Computed values

PET-OMAD-S (machine-learned potential) gives BePb3S2Se2 (R3m) a formation energy per atom of -0.4 eV/atom. OFR2 gives Nb2Co5NiAl4 (I4/mmm) a formation energy per atom of -0.5 eV/atom. optB88-vdW gives RuTeCl (P1) (remark: doubtful: it includes the strain energy of another functional's geometry) a formation energy per atom of -0.3 eV/atom. rSCAN predicts that AlPSnS (P3m1) (remark: doubtful: it includes the strain energy of another functional's geometry) has a formation energy per atom of -0.5 eV/atom. HSE06 gives Co2Fe (I4/mcm) (remark: doubtful: it includes the strain energy of another functional's geometry) a formation energy per atom of 0.2 eV/atom. r2SCAN predicts that BaAuZn (Cmcm) has a formation energy per atom of -0.6 eV/atom. r2SCAN predicts that Rh2Pt2Ni3Al7 (P4/mmm) has a formation energy per atom of -0.9 eV/atom. LDA predicts that Ca3TaTi2O9 (P-3m1) (remark: doubtful: it includes the strain energy of another functional's geometry) has a formation energy per atom of -3.6 eV/atom.